| compound | space group | case | theory | remark | result |
|---|---|---|---|---|---|
| Rb$_{2}$AgNiF$_{6}$(110) | #225 | 8.9 Å thick layer | r²SCAN | - | electronic DOS in a window of about ±0.2 eV centered on the Fermi energy 0.108 states/eV per atom; spin polarisation of the electronic states near the Fermi level 100 %; highest spin moment of any atom 1.194 μB |
| Pd$_{3}$Ni$_{3}$In$_{14}$ | #160 | Pb$_\text{In}$ (next to 4 In and 3 Ni), 1 out of 28 | r²SCAN | - | a 13.24 Å; c-axis length 8.103 Å; average bond length at the dopant site (7 nearest neighbors) 2.939 Å; relative change in volume per atom 0.593 % |
| MgNbRuAl | F-43m | neutral Ru-on-Al antisite, 32-atom cell | HSE | - | computed maximum bandgap in the neighbourhood of the Fermi energy 0.374 eV; computed E$_{gap}$ (HOMO-LUMO) 0.374 eV; total spin magnetic moment of the cell 5 μB; highest spin moment of any atom 2.211 μB |
| Zr6RuSn2 | P-62m | neutral Sn vacancy, 27-atom cell | SOGGA | - | electronic DOS in a window of about ±0.4 eV centered on the Fermi energy 1.084 states/eV per atom |
| NiAs-type AlP | P63/mmc | - | optB86b-vdW | - | electronic DOS in a window of about ±0.4 eV centered on the Fermi energy 0.185 states/eV per atom |
| TiCu2Al4 | R3m | (11-20) surface, 7.0 Å film | r2SCAN+rVV10 | - | vacuum work function 4.01 eV |
| In$_{4}$GaP$_{4}$Sb(100) | #44 | 8.4 Å thick layer | HSE12s+SOC | - | computed E$_{g}$ 1.17 eV |
| WAl$_{5}$ | #182 | Ir$_\text{Al}$ (site 3 of 3), 1 out of 30 | TM | doubtful: it includes the strain energy of another functional's geometry | ΔE$_{sub}$ -0.61 eV |